Task: estimate the HSE06 result for an O vacancy paired with Ge substituting for Al in alpha-Al2O3 (overall spin moment 1 μB when the defect charge is -2, 0 μB when it is -3) (remark: the same atoms are lower as another defect; such energies were too low in their lab check).
Answer: vertical absorption energy for exciting an electron from the defect at charge -3 to the conduction band 2.40 eV and vertical PL energy, valence band hole captured by the defect at q = -3 5.71 eV

Q: What does r2SCAN give for an I interstitial in Ni3Si (Pm-3m, no. 221) (another low site, I takes a site of Si and pushes that atom out, I next to 11 Ni, one Si atom moved from its own site to a site of Ni, host Ni displaced off the lattice sites, 0.20 Å from the nearest ideal Si site)?
A: The lowest of the three local vibrational mode energies of I (host atoms fixed) is 19 meV, the second-lowest of the three local vibrational mode energies of I (host atoms fixed) is 20 meV and the ħω_max of the three I modes (fixed host) is 27 meV.

Task: estimate the rev-vdW-DF2 result for the band of the symmetric C-H stretch of CH3 bonded to C (2 modes per cell) at the reacting site after the step O-H* + GaEt3 → O-GaEt2* + C2H6 on hydroxyl-terminated monoclinic HfO2(-111) with 2.3 terminal and 2.3 bridged OH per nm² (simulation cell of 1.3 nm²) (remark: such values missed their lab check in r2SCAN+rVV10; the product may have lower forms).
Answer: mean harmonic wavenumber weighted by IR intensity 2899 cm⁻¹

Q: What does HSE06 ΔSCF on r2SCAN+rVV10 geometries give for a surface Zr atom (bonded to 6 O, and to Cl of the adsorbate; 1.3 Å below the adsorbate-free surface's top heavy atom; one of 3 alike) beside intact adsorbed TiCl4 on bare monoclinic ZrO2(-111) (coverage 0.75 per nm²) (remark: its lab check passed, but had no case like this; less sure for a transition metal in a compound)?
A: The ΔBE(Zr 3d5/2) vs. the substrate peak is 0.09 eV.

Task: estimate the BEEF-vdW on rescaled rev-vdW-DF2 geometries result for outward diffusion of O at the Si-terminated PtSi(011) surface (axes b < a < c, 1.3 O atoms/nm², from its most stable site up to 2.37 Å deep to that on the surface) (remark: not checked against measurements; metastable, as a structure with a displaced host atom lies lower; the saddle leads to a state with a displaced host atom).
Answer: overall activation barrier E_a (not ZPE-corrected) 1.08 eV

Q: What does HSE06 give for Si substituting for Al paired with O substituting for N in wurtzite AlN (charge +1, spin 1/2, about Cs symmetry, nucleus: Si with 3 N at 1.78 Å, part of the defect and with the most spin) (remark: this charge is never the stable one; the isotropic part lacks core polarization)?
A: The ²⁹Si HFC A_xx (principal value of smallest magnitude) is -824 MHz, the middle principal silicon-29 HFC value by magnitude is -825 MHz and the ²⁹Si principal hyperfine coupling constant of largest magnitude is -1006 MHz.

Task: estimate the r2SCAN result for Na diffusing interstitially in IrO2 (P42/mnm, no. 136).
Answer: Bader charge of Na in the lowest-energy configuration 0.83 e, Na magnetic moment in the lowest-energy configuration 0 Bohr magnetons, relaxation volume in the lowest-energy state 7.8 Å^3, shortest Na-O distance in the lowest-energy state 1.99 Å and shortest Na-Ir distance in the lowest-energy state 2.40 Å

Q: What does r2SCAN give for ZrN (Fm-3m, no. 225) (stretched equally in all directions within (111), thickness unconstrained) (remark: past the first instability in r2SCAN)?
A: The ΔV/V_0 at 12% biaxial strain is 15.2 %, the ΔV/V_0 at 14% biaxial strain is 17.6 %, the ΔV/V_0 at 16% biaxial strain is 19.2 %, the ΔV/V_0 at 17.2% biaxial strain is 19.6 %, the ΔV/V_0 at 18% biaxial strain is 19.7 % and the ΔV/V_0 at 19% biaxial strain is 18.4 %.

Task: estimate the LDA on r2SCAN+rVV10 geometries result for a shorted capacitor of polar (Pca21) Hf0.5Zr0.5O2 (111) between Pt(111) electrodes (6 cation planes thick, ordered alloy, fcc Pt strained to fit the film, abrupt single-domain model, polarization counted from cubic fluorite, with Ta in place of all the outermost cations and 1/2 O added for each outermost cation at its top interface, polarized away from the top interface) (remark: not checked against measurements; an electrode reconstructed).
Answer: out-of-plane electric field in the film (negative when opposite to the polarization) 3.1 MV/cm

Q: What does r2SCAN give for an additional magnesium atom in the amorphous Nb2O5 matrix (E_F = E_g/2 above the VBM) (remark: not checked against measurements; a learned potential made the glass)?
A: The lowest-energy charge state is 2 e.

Q: What does r2SCAN give for one F atom captured by the C monovacancy in Ta2C (P-3m1, no. 164) (F coordinated by 6 Ta) (remark: not checked against measurements)?
A: The interstitial F–vacancy binding energy without zero-point correction (positive = attractive) is 1.02 eV and the E_b of interstitial F to the vacancy (with ZPE, E_b > 0 for attraction) is 1.08 eV.

Q: What does LC-ωPBE-D3(BJ)/SMD//B3LYP-D4 give for the aqueous cleavage of the Al-P bond of Al(OH)2(H2O)-PH2 (a cluster model of AlP) by HF (3 further explicit waters, etchant at 1 mol/L, an alternative to the lowest path found, direct path with no adduct) (remark: this method missed its lab check; the metal has fewer neighbors than in many solids, so may react far more easily than its film; the metal may hold too few waters; ωB97M-V's barriers on metals are below measured ones)?
A: The ΔG‡(25 °C, largest rise from reactants or any earlier minimum) is 41.3 kJ/mol.

Task: estimate the RPBE//rev-vdW-DF2 result for the reaction Ti(N(CH3)2)2Cl2* → Ti(N(CH3)2)Cl2* + N(CH3)2* on Si-terminated C54-TiSi2(111) precovered with 3.7 N(CH3)2 per nm² (A = 1.36 nm²) (remark: the barrier may be too high, as the path starts above the reactants' lowest state; the layer rearranges into a higher form than its reference, and a lower one may exist; the reactant is unbound in this method, so this means little).
Answer: E_TS − E_IS, with the adsorbed reactant as initial state 4.82 eV

Task: estimate the HISS result for a dangling bond on a Ge atom back-bonded to two Ge and one Si, near the interface between SiO2 and unstrained Si0.25Ge0.75(001) (0.5 Å into the Si0.25Ge0.75 from interface 2, total charge 0, reaction: Ge-H + H2O → Ge-OH + H2) (remark: one path at one site in one model; not checked against measurements).
Answer: E_a (forward) 2.20 eV

Q: What does harmonic transition-state theory on RPBE//rev-vdW-DF2 give for SiH3SiH* → SiH3* + SiH* on the Si-terminated HfSi(210) surface (b < c < a)?
A: The log10 of the site-normalized backward rate constant in s⁻¹ at unit coverages, 300 °C is 8.2.

Q: What does r2SCAN+rVV10 on rev-vdW-DF2 geometries give for an ordered monolayer of the phosphonic acid C12H27O3P (R-PO(OH)2 → RPO3* + H2, R = dodecyl) on clean Ir(111) (remark: not checked against measurements; a thicker slab probably binds a little more strongly; a small difference, which magnifies errors)?
A: The energy change per molecule added on taking the packing density from 3.93 to 4.49 per nm² (negative if energy is released) is -2.6 eV and the energy change per molecule added on taking the packing density from 4.49 to 5.24 per nm² (negative if energy is released) is -1.6 eV.

Task: estimate the binary-encounter-Bethe (BEB) theory on G0W0 levels//ωB97X-D3(BJ) result for gaseous SeBr4 (name: selenium tetrabromide) (remark: not checked against measurements).
Answer: 10 eV total electron ionisation (EI) cross-section 0.0877 Å², 12 eV total electron ionisation (EI) cross-section 1.78 Å², 15 eV total electron ionisation (EI) cross-section 5.50 Å², 20 eV total electron ionisation (EI) cross-section 11.1 Å², 30 eV total electron ionisation (EI) cross-section 17.6 Å² and 50 eV total electron ionisation (EI) cross-section 21.7 Å²

Q: What does LAK on r2SCAN geometries give for an O atom (bonded to 2 In and 2 Zn at 1.91 to 2.19 Å) in amorphous oxide of In and Zn in the atomic ratio 1:2 (melt-quench model no. 3, without defects) (remark: such values missed their lab check; a learned potential made the glass)?
A: The ¹⁷O quadrupolar coupling constant C_Q is 2.39 MHz.

Q: What does r2SCAN+rVV10 give for layered hexagonal (held flat) Al0.75Sc0.25N with Zn on 2.08% of the cation sites and Zr on 2.08% of the cation sites (stress-free, one quasi-random Al34Sc12ZrZnN48 cell)?
A: The effective coordination number of aluminum is 4.5, the average length of bonds to Al is 1.968 Å, the effective coordination number of scandium is 4.9, the average length of bonds to Sc is 2.107 Å, the effective coordination number of zinc is 4.4 and the average length of bonds to Zn is 2.061 Å.

Task: estimate the ωB97M-V//r2SCAN+rVV10 result for the reaction Al* + PEt3(g) → Al(PEt3)* at the added Al atom (originally bonded to 5 F) on α-AlF3(01-12) with one extra AlF3 formula unit (cell area 1.92 nm²) (remark: not checked against measurements; a state may be metastable).
Answer: ligand-uptake reaction energy -1.13 eV

Q: What does r2SCAN on HSE06 geometries give for N on O's site next to interstitial H in hexagonal La2O3 (P-3m1) (charge +1, spin 1/2, on the O site with 6 La at a mean 2.73 Å, about C1 symmetry, nucleus: La with 6 O at 2.30 to 2.78 Å and 1 N at 2.78 Å, 2.78 Å from the atom with the most spin) (remark: this charge is never the stable one)?
A: The integrated spin magnetization in the atom's Voronoi volume is 0.011 electrons.

Task: estimate the r2SCAN on r2SCAN+rVV10 geometries result for 2H-phase WS2 (P63/mmc) with 4.17% Fe-for-W substitution (dopant concentration 7.7×10²⁰ cm⁻³) (bulk layered compound, periodically repeated neutral dopant, undoped r2SCAN+rVV10 lattice parameters, site symmetry -6m2, scalar-relativistic) (remark: not checked against measurements; another form is close in energy, and other methods may prefer it).
Answer: M_tot per dopant 2.01 Bohr magnetons, spin magnetic moment at the Fe site 3.13 Bohr magnetons and spin magnetic moment on the atoms coordinating Fe 0.31 Bohr magnetons

Q: What does r2SCAN give for S substituting for O paired with P substituting for Si in alpha-quartz SiO2 (P3221, no. 154) (most stable configuration of each charge state) (remark: not checked against measurements)?
A: The defect relaxation volume in charge state -1 at E_F = E_VBM is 33.2 Å^3, the Ω_rel for q = -1 with E_F at the conduction-band minimum is 18.3 Å^3, the strain derivative of the defect formation energy, dE_f/dε, for biaxial tension in the (001) plane, q = -1, E_F at the VBM is -116 meV/%, the strain derivative of the defect formation energy for uniaxial stress along [100] (tensile strain positive), charge state -1, E_F at the VBM, minimum over defect orientations is -64 meV/% and the maximum strain derivative of the defect formation energy over orientations, uniaxial tension along [100], charge state -1, Fermi level at the VBM is -40 meV/%.

Q: What does PBEsol give for the band of the symmetric N-C stretch of CH3 bonded to N (5 modes per cell) at the reacting site after the step Ta(NMe2)5 → Ta(NMe2)4* + NMe2* on clean Ru(0001) (simulation cell of 1.0 nm²) (remark: such values missed their lab check in r2SCAN+rVV10; another conformer than in r2SCAN+rVV10; the product may have lower forms)?
A: The mean harmonic wavenumber weighted by IR intensity is 965 cm⁻¹.

Q: What does r2SCAN give for Li substituting for Zn paired with Ag substituting for Zn in wurtzite ZnO (most stable configuration of each charge state) (remark: not checked against measurements)?
A: The V_rel (q = 0) is 2.7 Å^3, the slope of the defect formation energy versus biaxial strain in the (001) plane (tensile positive) for charge state 0 is -44 meV/%, the strain derivative of the defect formation energy for uniaxial stress along [100] (tensile strain positive), charge state 0, minimum over defect orientations is -26 meV/% and the strain derivative of the defect formation energy for uniaxial stress along [100] (tensile strain positive), charge state 0, maximum over defect orientations is -4 meV/%.

Q: What does PBE0-D3(BJ)/SMD//B3LYP-D4 give for the reaction of the HF2⁻ anion with Y(OH)2(H2O)–OY(OH)2(H2O) (model compound for Y2O3) that cleaves the Y–O linkage in water (3 additional explicit water molecules, 1 M etchant, pathway in which the metal first binds the incoming group) (remark: this method missed its lab check; the change with temperature is unreliable; the metal has fewer neighbors than in many solids, so may react far more easily than its film; the metal may hold too few waters; ωB97M-V's barriers on metals are below measured ones; forms with a further bridge, which can be much lower, were left out)?
A: The common logarithm of the transition-state theory (TST) rate per bond per second in 1 molar etchant at 80 °C is 8.3.

Task: estimate the optB88-vdW//rev-vdW-DF2 result for the surface reaction SiHF2_ads → SiF2_ads + H_ads on single-crystal Pt(111) (remark: the same calculation in rev-vdW-DF2 missed its lab check; the saddle is mainly another motion than the bond's breaking).
Answer: E_TS − E_IS, with the adsorbed reactant as initial state 0.08 eV

Task: estimate the LAK on r2SCAN geometries result for a Ga atom (bonded to 4 O; 2.44 Å from the defect) at interstitial H (charge -1; as a hydroxyl; nearest metals Ga at 2.4 Å, Ga at 2.5 Å, Ga at 2.6 Å, Ga at 2.6 Å and In at 2.8 Å) in amorphous oxide of In and Ga in the atomic ratio 1:2 (remark: such values missed their lab check; a learned potential made the glass; metals trap two of the electrons, and in HSE06 such forms are almost never as stable as charge +1; includes a lasting rearrangement of the glass).
Answer: ⁷¹Ga C_Q 27.9 MHz

Task: estimate the RPBE//r2SCAN+rVV10 result for the reaction Hf(HCOO)* + 3 F* → Hf vacancy + HfF3(HCOO)(g) at a top Hf atom (originally bonded to 6 F; already out on the surface, 6.3 Å from its lattice site) on fluorine-terminated m-HfO2(-111) with a F surface density of 18.3 nm⁻² (rebuilt surface structure, A_cell = 1.31 nm²) (remark: not checked against measurements; includes a rearrangement of the surface; the surface has many rebuilt forms, and lower ones may exist; the surface is metastable, as it has a lower form).
Answer: energy to desorb the etch product -0.15 eV

Task: estimate the HSE06 result for N on O's site next to N on O's site in Si2N2O (Cmc21) (charge +1, spin 1/2, about Cs symmetry, nucleus: Si with 4 N at 1.69 to 1.84 Å, 2.7 Å from the atom with the most spin, mean of 2 alike) (remark: the isotropic part lacks core polarization).
Answer: ²⁹Si HFC A_xx (principal value of smallest magnitude) 11.0 MHz, middle principal silicon-29 HFC value by magnitude 12.8 MHz and ²⁹Si principal hyperfine coupling constant of largest magnitude 14.3 MHz

Q: What does LAK on r2SCAN geometries give for a Zn atom (bonded to 5 O; 3.51 Å from the defect) at interstitial H (charge -1; as a hydroxyl; nearest metals Zn at 2.5 Å, Zn at 2.7 Å, In at 2.8 Å, In at 2.8 Å and In at 3.0 Å) in amorphous oxide of In and Zn in the atomic ratio 1:1 (remark: such values missed their lab check; a learned potential made the glass; it may ionize in a larger cell; metals trap two of the electrons, and in HSE06 such forms are almost never as stable as charge +1)?
A: The ⁶⁷Zn quadrupole coupling constant (C_Q) is 22.3 MHz.

Q: What does LDA give for a parallel bilayer of GaS sliding from AbbA BccB to AbbA CaaC stacking (at +2% biaxial strain, sites lettered from the bottom, anions in capitals) (remark: not checked against measurements)?
A: The E_DW (shear wall, FK model) is 0.741 eV/nm, the E_DW (tensile wall, FK model) is 1.174 eV/nm and the tensile domain wall thickness in the FK model is 6.33 nm.